At the MACE-MPA-0 (machine-learned potential) level, a neutral magnesium vacancy in wurtzite magnesium telluride (supercell of 36 atoms, under magnesium-rich conditions) shows a ΔEf of 2.11 eV.
At the PET-OMat-S (machine-learned potential) level, a (110)-oriented surface of K₃GaP₂ (C2/c) (14.6 Å thick layer) shows a surface formation energy of 0.19 J m⁻².
At the PBEsol level, an oxygen dopant on a carbon site (site 1 of 8) in Hf₂Ta₃Nb₃C₈ (Cm) (O doping level: 6.25%) shows a density of electronic states g(E) within roughly 0.4 eV on either side of the Fermi level of 0.290 states/eV per atom.
At the PBE+D3 level, a neutral silicon-on-zinc antisite in ZnAl₂SiO₆ (P-3m1) (40-atom supercell, referenced to the pure elements) (remark: doubtful: it includes the strain energy of another functional's geometry) shows a ΔEf of 0.38 eV.
According to PBE+D3(BJ), a lead dopant on a copper site (site 2 of 2) in CZTS (I-4) (1 in every 8 substituted) has a computed largest energy gap near the Fermi level of 0.415 eV and a computed E_LUMO − E_HOMO of 0.000 eV.
According to PBE, a (110)-oriented surface of YScN₂ (P4/mmm) (9.4 Å thick layer) has an ionization potential of 3.09 eV.
According to r2SCAN, a tungsten dopant on a zirconium site in Hf₃Zr₂N₅ (C2/m) (1 in every 6 substituted) has a cell parameter a of 5.549 Å, a cell parameter along the b axis of 3.204 Å, a lattice parameter c of 13.23 Å, a ⟨d⟩ from the doped site to its 6 NNs of 2.279 Å and a relative change in volume per atom of -1.101 %.
According to PET-OMAD-S (machine-learned potential), a neutral molybdenum-on-beryllium antisite (site 1 of 2) in hexagonal Laves phase Be₂Mo (supercell of 36 atoms, under beryllium-rich conditions) has a ΔEf of 3.47 eV.
At the PBEsol level, a (010)-oriented surface of In₂Hf₂O₇ (C2/m) (4.5 Å thick layer) shows an ionization potential of 6.58 eV.
At the PBE level, In₂H₂ClF₃ (Fmmm) shows a ΔHf of -1.28 eV/atom.
According to HSE06, a (010)-oriented surface of TaVO₅ (P2₁/m) (5.6 Å thick layer) has an ionization potential of 7.97 eV.
At the SevenNet-l3i5 (machine-learned potential) level, SiTiN₂ (R-3m) shows a ΔHf of -1.06 eV/atom.
At the PBEsol level, a (100)-oriented surface of Si₂CGe (P-4m2) (12.2 Å thick layer) shows a density of electronic states g(E) within roughly 0.2 eV on either side of the Fermi level of 0.132 states/eV per atom.
At the WC level, a (001) surface slab of titanium disilicide (film thickness ~7 Å) shows a density of electronic states g(E) within roughly 0.2 eV on either side of the Fermi level of 0.457 states/eV per atom.
According to PBEsol, a (11-20)-oriented surface of Mg₄GaBi (R-3m) (7.0 Å thick layer) has a ⟨dNN⟩ of 2.739 Å, a slab thickness between the outermost nuclei of 5.139 Å and a min. internuclear distance of 2.618 Å.
According to PBE, a (11-20)-oriented surface of NaAgClBr (R3m) (6.2 Å thick layer) has a computed band gap Eg of 2.54 eV.
According to PBEsol, Bi₂Se (P-3m1) has a density of electronic states g(E) within roughly 0.4 eV on either side of the Fermi level of 0.529 states/eV per atom.
At the r2SCANh level, HgZnSeS (P3m1) shows a computed band gap Eg of 0.75 eV.
At the PBE level, a (110)-oriented surface of titanium aluminide (Pmmm) (9.5 Å thick layer) (remark: doubtful: it includes the strain energy of another functional's geometry) shows a surface formation energy of 1.42 J m⁻².
At the MACE-MPA-0 (machine-learned potential) level, a (001)-oriented surface of WCr₂Si₆ (C222) (6.4 Å thick layer) shows a surface formation energy of 1.77 J m⁻².
According to PBEsol, TaWGeSi₃ (Amm2) has a ΔHf of -0.38 eV/atom.
At the PBE level, a boron dopant on a carbon site in NaYC₂O₆ (C2) (1 in every 6 substituted) shows a substitutional energy of -0.61 eV.
At the PBE level, CdPdO₂ (Pmna) shows a cell parameter a of 5.553 Å, a cell parameter along the b axis of 4.524 Å, a lattice parameter c of 4.639 Å, a ρ of 7.149 g/cc, a ⟨dNN⟩ of 2.092 Å and a min. internuclear distance of 2.044 Å.
According to HSE06@PBE, LiH₂OBr (Cmcm) has a computed largest energy gap near the Fermi level of 5.807 eV and a computed E_LUMO − E_HOMO of 5.807 eV.
At the LAK level, an aluminum dopant on a silicon site (next to 4 Ge) in Ge₃Si₂C (P3m1) (1 in every 8 substituted) (remark: doubtful: it includes the strain energy of another functional's geometry) shows a substitutional energy of 0.50 eV.
According to r2SCAN, an antimony dopant on a germanium site (site 1 of 5) in Ge₅Si₃C₂ (Cm) (Sb doping level: 20%) has a density of electronic states g(E) within roughly 0.4 eV on either side of the Fermi level of 0.167 states/eV per atom.
At the r2SCAN level, a neutral oxygen vacancy (next to 1 Nb and 1 Zr) in Ba₂ZrNbO₆ (P4/mmm) (30-atom supercell, referenced to the pure elements) shows a ΔEf of 6.81 eV.
At the SevenNet-l3i5 (machine-learned potential) level, a (0001)-oriented surface of rhombohedral indium oxide (7.3 Å thick layer) shows a surface formation energy of 0.93 J m⁻².
At the PBEsol level, Ba₄Nb₂O₉ (P6₃/m) shows a ΔHf of -2.94 eV/atom.
According to PBE+D3(BJ), a nanosheet of BiSb₃S₃Te₃ (Cm) (layer count 2) has a ⟨dNN⟩ of 2.848 Å, a thickness between the outermost atoms of 16.85 Å and a mean interlayer d-spacing of 9.655 Å.
At the PBE+D3(BJ) level, a nanosheet of zirconium ditelluride (P-3m1) (layer count 5) shows a density of electronic states g(E) within roughly 0.2 eV on either side of the Fermi level of 0.338 states/eV per atom.
According to PBE, ScAl4InN6 (Cm) has a volume of 9.8 Å³ per atom.